Simulation summary

gaseous Se(CF3)Cl; PBE0-D3(BJ); dipole moment μ: 1.05 D; E(HOMO): -7.48 eV; computed HOMO–LUMO gap: 4.85 eV; zero-point energy (ZPE): 41.1 kJ mol⁻¹; S° at T = 298 K: 349 J/(mol K); harmonic IR peak position of the most intense band: 1116 cm^-1
gaseous Si(CH3)3(OCH3); ωB97X-D3(BJ); molecular dipole moment: 1.14 D
helium–mercury neutral-atom pair in isolation, lowest-energy state found, μ > 0 for Hg(δ+) polarity; scalar-relativistic r2SCAN; dipole moment at a separation of 1.4 Å: -3.23 D; dipole moment at a separation of 1.5 Å: -2.84 D; dipole moment at a separation of 1.6 Å: -2.47 D; dipole moment at a separation of 1.8 Å: -1.81 D; dipole moment at a separation of 2 Å: -1.28 D; dipole moment at a separation of 2.2 Å: -0.89 D
gaseous Cu(nacnac)(NCMe), NCMe: acetonitrile, nacnac: N,N'-dimethyl-2,4-pentanediiminato; PBE0-D3(BJ); dipole moment μ: 5.88 D; E(HOMO): -4.58 eV; computed HOMO–LUMO gap: 4.01 eV; zero-point energy (ZPE): 630.6 kJ mol⁻¹; S° at T = 298 K: 553 J/(mol K); harmonic IR peak position of the most intense band: 1543 cm^-1
gaseous [Ti(OEt)4]2; PBE0-D3(BJ); dipole moment μ: 0.12 D; E(HOMO): -7.43 eV; computed HOMO–LUMO gap: 6.46 eV; zero-point energy (ZPE): 1485.6 kJ mol⁻¹; S° at T = 298 K: 952 J/(mol K); harmonic IR peak position of the most intense band: 1149 cm^-1
copper–krypton neutral-atom pair in isolation, lowest-energy state found, μ > 0 for Kr(δ+) polarity; scalar-relativistic r2SCAN; dipole moment at a separation of 0.25 Å: 6.42 D; dipole moment at a separation of 0.3 Å: 2.94 D; dipole moment at a separation of 0.35 Å: 3.01 D; dipole moment at a separation of 0.4 Å: 2.89 D; dipole moment at a separation of 0.45 Å: 3.94 D; dipole moment at a separation of 0.5 Å: 1.90 D
gaseous Fe(C4H6)(CO)3, name: (butadiene)tricarbonyliron; ωB97M-V without VV10//ωB97X-D3(BJ); molecular dipole moment: 1.69 D
zirconium–cadmium neutral-atom pair in isolation, lowest-energy state found, μ > 0 for Cd(δ+) polarity; scalar-relativistic r2SCAN; dipole moment at a separation of 2.2 Å: -1.15 D; dipole moment at a separation of 2.4 Å: -0.81 D; dipole moment at a separation of 2.6 Å: -0.66 D; dipole moment at a separation of 2.8 Å: -0.60 D
an isolated pair of neutral C and Rh atoms, lowest electronic state found, positive if the Rh end is positive; scalar-relativistic r2SCAN; dipole moment at a separation of 0.15 Å: 0.57 D; dipole moment at a separation of 0.2 Å: 0.46 D; dipole moment at a separation of 0.25 Å: -1.34 D; dipole moment at a separation of 0.3 Å: 1.55 D; dipole moment at a separation of 0.35 Å: 0.78 D; dipole moment at a separation of 0.4 Å: -0.05 D
gaseous VCl3(SMe), name: trichloro(methanethiolato)vanadium; ωB97M-V without VV10//ωB97X-D3(BJ); molecular dipole moment: 2.67 D
gaseous Ag(mmp), mmp: 1-methoxy-2-methyl-2-propoxo; PBE0-D3(BJ); dipole moment μ: 4.19 D; E(HOMO): -5.96 eV; computed HOMO–LUMO gap: 3.64 eV; zero-point energy (ZPE): 413.5 kJ mol⁻¹; S° at T = 298 K: 426 J/(mol K); harmonic IR peak position of the most intense band: 1164 cm^-1
sulfur–tin neutral-atom pair in isolation, lowest-energy state found, μ > 0 for Sn(δ+) polarity; scalar-relativistic r2SCAN; dipole moment at a separation of 1.2 Å: 0.04 D; dipole moment at a separation of 1.3 Å: -0.20 D; dipole moment at a separation of 1.4 Å: -0.22 D; dipole moment at a separation of 1.5 Å: -0.04 D; dipole moment at a separation of 1.6 Å: 0.28 D; dipole moment at a separation of 1.8 Å: 1.16 D
boron–yttrium neutral-atom pair in isolation, lowest-energy state found, μ > 0 for Y(δ+) polarity; scalar-relativistic r2SCAN; dipole moment at a separation of 1.5 Å: 6.44 D; dipole moment at a separation of 1.6 Å: 6.64 D; dipole moment at a separation of 1.8 Å: 4.22 D; dipole moment at a separation of 2 Å: 3.85 D
gaseous RuH(CH2CHCHCH2)I(CO)2; ωB97X-D3(BJ) (remark: a species has a lower, rearranged form); molecular dipole moment: 5.59 D
scandium–iridium neutral-atom pair in isolation, lowest-energy state found, μ > 0 for Ir(δ+) polarity; scalar-relativistic r2SCAN; dipole moment at a separation of 1.3 Å: -4.92 D; dipole moment at a separation of 1.4 Å: -4.84 D; dipole moment at a separation of 1.5 Å: -4.74 D; dipole moment at a separation of 1.6 Å: -4.71 D; dipole moment at a separation of 1.8 Å: -4.96 D
gaseous MoO2Et, name: ethyldioxomolybdenum; ωB97M-V without VV10//ωB97X-D3(BJ); molecular dipole moment: 5.54 D
gaseous TiCl3(NC4H8), NC4H8: pyrrolidino; PBE0-D3(BJ); dipole moment μ: 4.66 D; E(HOMO): -7.41 eV; computed HOMO–LUMO gap: 4.67 eV; zero-point energy (ZPE): 324.4 kJ mol⁻¹; S° at T = 298 K: 459 J/(mol K); harmonic IR peak position of the most intense band: 481 cm^-1
gaseous SiH3(OtBu), name: (tert-butoxy)silane; ωB97M-V without VV10//ωB97X-D3(BJ); molecular dipole moment: 1.50 D
an isolated pair of neutral As and Hf atoms, lowest electronic state found, positive if the Hf end is positive; scalar-relativistic r2SCAN; dipole moment at a separation of 0.35 Å: -1.25 D; dipole moment at a separation of 0.4 Å: -0.28 D; dipole moment at a separation of 0.45 Å: 0.49 D; dipole moment at a separation of 0.5 Å: 1.45 D; dipole moment at a separation of 0.6 Å: 4.72 D; dipole moment at a separation of 0.7 Å: 4.16 D
gaseous PH2(OMe), name: methoxyphosphine; ωB97M-V without VV10//ωB97X-D3(BJ); molecular dipole moment: 1.79 D
cobalt–krypton neutral-atom pair in isolation, lowest-energy state found, μ > 0 for Kr(δ+) polarity; scalar-relativistic r2SCAN; dipole moment at a separation of 2 Å: 3.24 D; dipole moment at a separation of 2.2 Å: 2.98 D; dipole moment at a separation of 2.4 Å: 2.61 D; dipole moment at a separation of 2.6 Å: 2.17 D; dipole moment at a separation of 2.8 Å: 1.73 D
gaseous Zn(CH2tBu)Cl; PBE0-D3(BJ); dipole moment μ: 3.01 D; E(HOMO): -7.96 eV; computed HOMO–LUMO gap: 7.32 eV; zero-point energy (ZPE): 394.1 kJ mol⁻¹; S° at T = 298 K: 406 J/(mol K); harmonic IR peak position of the most intense band: 3025 cm^-1
gaseous BMe2(NSi2H6), NSi2H6: disilylamido; PBE0-D3(BJ); dipole moment μ: 0.43 D; E(HOMO): -8.01 eV; computed HOMO–LUMO gap: 7.73 eV; zero-point energy (ZPE): 354.9 kJ mol⁻¹; S° at T = 298 K: 407 J/(mol K); harmonic IR peak position of the most intense band: 1342 cm^-1
bromine–molybdenum neutral-atom pair in isolation, lowest-energy state found, μ > 0 for Mo(δ+) polarity; scalar-relativistic r2SCAN; dipole moment at a separation of 0.7 Å: -2.78 D; dipole moment at a separation of 0.8 Å: -1.65 D; dipole moment at a separation of 0.9 Å: -1.15 D; dipole moment at a separation of 1 Å: -0.39 D; dipole moment at a separation of 1.1 Å: -2.25 D; dipole moment at a separation of 1.2 Å: -1.21 D
gaseous RhH(PF3)4; PBE0-D3(BJ); permanent dipole moment: 0.43 D; HOMO energy (E_HOMO): -7.84 eV; computed HOMO-LUMO gap: 6.45 eV; zero-point energy (ZPE): 132.1 kJ mol⁻¹; standard-state entropy at 298 K: 630 J/(mol K)
gaseous WOI2; PBE0-D3(BJ); permanent dipole moment: 1.02 D; HOMO energy (E_HOMO): -6.63 eV; computed HOMO-LUMO gap: 3.38 eV; zero-point energy (ZPE): 10.8 kJ mol⁻¹; standard-state entropy at 298 K: 377 J/(mol K)
gaseous SiH2(NMe2)2; PBE0-D3(BJ); dipole moment μ: 0.87 D; E(HOMO): -6.24 eV; computed HOMO–LUMO gap: 6.02 eV; zero-point energy (ZPE): 479.2 kJ mol⁻¹; S° at T = 298 K: 412 J/(mol K); harmonic IR peak position of the most intense band: 2984 cm^-1
gaseous CrS, name: chromium monosulfide; ωB97M-V without VV10//ωB97X-D3(BJ) (remark: spin-contaminated); molecular dipole moment: 5.87 D
gaseous AlMeCl2(NH2Me); PBE0-D3(BJ); dipole moment μ: 6.17 D; E(HOMO): -7.91 eV; computed HOMO–LUMO gap: 7.10 eV; zero-point energy (ZPE): 281.5 kJ mol⁻¹; S° at T = 298 K: 417 J/(mol K); harmonic IR peak position of the most intense band: 711 cm^-1
copper–iodine neutral-atom pair in isolation, lowest-energy state found, μ > 0 for I(δ+) polarity; scalar-relativistic r2SCAN; dipole moment at a separation of 2.2 Å: -3.61 D
gaseous HfC10H30N6Si, the monomer of Hf2(C6H18N4Si)2(NMe2)4 (C6H18N4Si has SMILES CN(C)[Si]([N-2])(N(C)C)N(C)C), from the crystal with space group P21/c, 2 formula units per primitive cell; rev-vdW-DF2; molecular dipole moment: 3.81 D; minimum harmonic wave number: 19 cm^-1
gaseous Fe(thd)3, from the crystal with space group C2/c, 4 formula units per primitive cell, hypothetical packing copied from the Sc analogue, an ordered model of a disordered crystal; rev-vdW-DF2; molecular dipole moment: 1.82 D; mean distance between bonded iron and oxygen atoms: 2.011 Å